Simulation summary

- cubic BaTiO3 (space group Pm-3m): r2SCAN CBM effective mass 0.61 m₀; vs observed: BaTiO3 (P4mm): electron mass = 6.5 m_e
- orthorhombic W₂MoO₉ (space group No. 65), -0.8% uniaxial deformation along [001]: PBE (remark: doubtful: the gap is so narrow that the bands may be inverted) CBM effective mass 0.23 m₀
- MgZnSe2 (space group P3m1): LDA (VWN) CBM effective mass 0.11 m₀
- orthorhombic germanium(II) fluoride (space group No. 62): vdW-DF CBM effective mass 1.04 m₀
- trigonal InScF₆ (space group No. 164): PBEsol CBM effective mass 0.60 m₀
- trigonal InAl₃N₄ (space group No. 156), pressure: 10 GPa: PBEsol CBM effective mass 0.29 m₀
- monoclinic Si₂GeO₆ (space group No. 5), +3% equibiaxial strain in (001): LDA CBM effective mass 0.54 m₀
- gray selenium (Se), shear strain of +2.25% between the [11̄00] and [0001] directions: r2SCAN+D3(BJ) (remark: doubtful: it relaxed to a cell whose proportions differ from the given one's by over 8%) CBM effective mass 0.22 m₀
- NaCl-type sodium iodide, +0.5% equibiaxial strain in (111): TPSS CBM effective mass 0.28 m₀
- LaScSb2O6 (space group R3m): PBE (remark: doubtful) CBM effective mass 0.78 m₀
- Mg4GeSiO8 (space group P3m1), -1.6% uniaxial strain along [0001]: WC CBM effective mass 0.41 m₀
- GaAlP2 (space group P3m1), -0.5% uniaxial strain along [0001]: r2SCAN CBM effective mass 0.29 m₀